Compound; Space group; Method; Mean atomic volume [Å³ per atom]
Ta5Ni21Pt5Te10; I-4; DFT-r2SCAN; 17.4
Cu13O7; P-1; r²SCAN+U+rVV10; 12.5